First-principles data

monoclinic Ir₄Ni₃PdGe₃Si₅ (Pm, No. 6) | DFT-PBEsol | mean distance from Ni to its 10 nearest neighbours 2.583 Å | mean distance from Pd to its 10 nearest neighbours 2.635 Å
Ni8Ge5Si3 (Pm) | DFT-PBE | mean distance from Ni to its 10 nearest neighbours 2.553 Å